Simulation summary

We ran r²SCAN on RhPtLiO4 (space group Imma) and found that its electron effective mass is 0.91 m_e.